DFT results

1. Si$_{3}$Ge$_{7}$ (R3m, No. 160): PET-OMAD-S (machine-learned potential) K$_{0}$ 71 GPa
2. SrRuRhAs$_{2}$ (I-4m2, No. 119): DFT-HSE06 K$_{0}$ 87 GPa
3. Be$_{2}$Zn$_{4}$Se$_{2}$Te$_{3}$S (Cm, No. 8): PET-OMat-S (machine-learned potential) K$_{0}$ 54 GPa
4. Sc$_{2}$In$_{2}$Se$_{5}$S (Cm, No. 8): rVV10 K$_{0}$ 37 GPa
5. TaCuSn (P6$_{3}$/mmc, No. 194): DFT-PBEsol K$_{0}$ 162 GPa
6. Sr$_{2}$AgZn (Amm2, No. 38): DFT-PBEsol K$_{0}$ 29 GPa
7. Sc$_{3}$ZnN (P6$_{3}$/m, No. 176): DFT-PBEsol K$_{0}$ 85 GPa
8. MgPb$_{3}$Ga$_{4}$O$_{10}$ (P1, No. 1): SevenNet-0 (machine-learned potential) K$_{0}$ 53 GPa